DFT results

r2SCAN gives Mg4Ag5Zn in P4/mmm an ε_2^inter(3 eV) of 5.2 and an ε_2^inter(5 eV) of 2.4.

r²SCAN+rVV10 gives La2YBi3 in #164 an ε_2^inter(3 eV) of 13 and an ε_2^inter(5 eV) of 9.7.

r2SCAN gives Dy4CoCd in F-43m an ε_2^inter(3 eV) of 12 and an ε_2^inter(5 eV) of 4.9.

r2SCAN predicts that Y6Pt2Zn in #71 has an ε_2^inter(0.5 eV) of 59, an ε_2^inter(0.75 eV) of 46, an ε_2^inter(1 eV) of 42, an ε_2^inter(1.25 eV) of 31, an ε_2^inter(1.5 eV) of 24 and an ε_2^inter(2 eV) of 17.